Simulation summary

Q: What does DFT (PBEsol) give for beta-tin?
A: The min. optical phonon freq. at Γ (imag. as negative) is 42.46 cm^-1.

Task: estimate the MACE-MPA-0 (machine-learned potential) result for HfCuNiAl [P6₃mc, No. 186].
Answer: min. optical phonon freq. at Γ (imag. as negative) 83.77 cm^-1